| Compound | System | Method | Remark | Thermodynamic threshold energy at 0 K [eV] |
|---|---|---|---|---|
| the gas-phase dissociative electron attachment e⁻ + SiF4(thf) → SiF3(thf) + F⁻ | thf: tetrahydrofuran | PBE0-D3(BJ)//ωB97X-D3(BJ) | not checked against measurements | 3.36 |
| gas-phase dissociative ionization e⁻ + Hf(OMe)4(PH3) → Hf(OMe)3(PH3)⁺ + OCH3 + 2 e⁻ | - | PBE0-D3(BJ)//ωB97X-D3(BJ) | not checked against measurements | 9.27 |
| CF2⁺ + CF3 + 2e⁻ fragmentation channel of gas-phase C2F5 under electron impact | parent molecule: pentafluoroethyl radical | B2GP-PLYP-D3(BJ)//ωB97X-D3(BJ) | not checked against measurements | 13.67 |
| gas-phase negative ion formation via e⁻ + AgCl(C2H4) → Ag(C2H4) + Cl⁻ | - | ωB97M-V//ωB97X-D3(BJ) | not checked against measurements | 0.71 |
| e + BrF4 → F + BrF3+ + 2e (dissociative ionization, gas phase) | - | B2GP-PLYP-D3(BJ)//ωB97X-D3(BJ) | not checked against measurements | 13.11 |
| e + CF2Br → F + CFBr+ + 2e (dissociative ionization, gas phase) | - | B2GP-PLYP-D3(BJ)//ωB97X-D3(BJ) | not checked against measurements | 13.76 |
| gas-phase dissociative electron attachment e⁻ + Hf(OMe)4(AsH3) → Hf(OMe)3(AsH3)⁻ (rearranged) + OCH3 | - | B2GP-PLYP-D3(BJ)//ωB97X-D3(BJ) | not checked against measurements | 4.65 |
| gas-phase AlF(OH)⁺ production via e⁻ + AlF(OH)2 → AlF(OH)⁺ + OH + 2e⁻ | - | ωB97M-V//ωB97X-D3(BJ) | not checked against measurements | 13.35 |
| gas-phase ion-pair dissociation e⁻ + LaCl3(PH3) → LaCl2(PH3)⁺ + Cl⁻ + e⁻ | - | ωB97M-V//ωB97X-D3(BJ) | not checked against measurements | 7.22 |
| gas-phase ion-pair formation e⁻ + Cu(vtms) → Cu⁻ + SiMe3(vinyl)⁺ + e⁻ | vtms: vinyltrimethylsilane | r²SCAN-D4//ωB97X-D3(BJ) | not checked against measurements | 8.23 |
| e + SiCl3(NH3) → Cl + SiCl2(NH3)+ + 2e (dissociative ionization, gas phase) | - | PBE0-D3(BJ)//ωB97X-D3(BJ) | not checked against measurements | 10.05 |
| the gas-phase dissociative electron attachment e⁻ + TaO(OH) → TaO + OH⁻ | - | B2GP-PLYP-D3(BJ)//ωB97X-D3(BJ) | not checked against measurements | 3.21 |
| the gas-phase dissociative electron attachment e⁻ + TiCpCl2 → TiCpCl + Cl⁻ | - | CCSD(T)//ωB97X-D3(BJ) | not checked against measurements | 1.03 |
| gas-phase dissociative electron attachment e⁻ + PCl2(OSiMe3) → PCl(OSiMe3) + Cl⁻ | - | B2GP-PLYP-D3(BJ)//ωB97X-D3(BJ) | not checked against measurements | -0.07 |
| the gas-phase dissociative electron attachment e⁻ + Ru(dmae)2 → Ru(dmae)⁻ + dmae | dmae: 2-dimethylaminoethoxo | PBE0-D3(BJ)//ωB97X-D3(BJ) | not checked against measurements; a ground state's spin is unsure | 4.43 |
| gas-phase dissociative ionization e⁻ + FeCp(OH) → Fe(OH)⁺ + Cp + 2 e⁻ | - | r²SCAN-D4//ωB97X-D3(BJ) | not checked against measurements | 11.24 |